DFT results

Q: What does r2SCAN+rVV10 give for a (001)-oriented MnSe₂O₅ surface (#15) (7.6 Å slab)?
A: The E_vac − E_CBM is 2.88 eV.

Task: estimate the HSE06+D3 result for a sheet of Mg2NiBr6 (C2/m) (2 layers).
Answer: E_vac − E_CBM 4.18 eV

Task: estimate the HISS result for a (100)-oriented RbNa₂NiO₂ surface (#139) (9.3 Å slab) (remark: doubtful: this k-mesh is coarse for a metal).
Answer: E_vac − E_CBM 1.43 eV

Q: What does HSE06+D3 give for a 2D form of indium(III) sulfide (In₂S₃) (#8) (1 monolayer) (remark: doubtful)?
A: The E_vac − E_CBM is 4.77 eV.

Q: What does DFT (r2SCAN) give for a (010)-oriented Cd₃Se₂Te surface (#43) (6.6 Å slab)?
A: The E_vac − E_CBM is 3.87 eV.

Task: estimate the hybrid DFT (HSE06) result for a (100)-oriented HgTlCl surface (#129) (4.4 Å slab).
Answer: E_vac − E_CBM 2.72 eV

Q: What does hybrid DFT (HSE06) give for a (110)-oriented CaV₃O₈ surface (#12) (4.7 Å slab)?
A: The E_vac − E_CBM is 5.05 eV.

Task: estimate the r2SCAN+D3(BJ) result for the (10-10) surface of KRhTe2 (P-3m1) (14.1 Å film).
Answer: E_vac − E_CBM 3.72 eV

Q: What does DFT (PBEsol) give for neutral Hf_Sn in a sheet of HfSnPtSe₆ (36-site supercell)?
A: The E_vac − E_CBM is 4.80 eV.

Task: estimate the hybrid DFT (HSE06) result for a (001)-oriented Ga₂Al₅N₇ surface (#12) (12.8 Å slab).
Answer: E_vac − E_CBM 2.72 eV

Q: What does DFT (PBEsol) give for a (100)-oriented SrCu₂SiS₄ surface (#121) (9.2 Å slab)?
A: The E_vac − E_CBM is 3.55 eV.

Q: What does PBEsol+D3(BJ) give for a (112̄0)-oriented ordered Rb₀.₅Na₀.₅HgBr₃ surface (#148) (10.7 Å slab)?
A: The E_vac − E_CBM is 3.98 eV.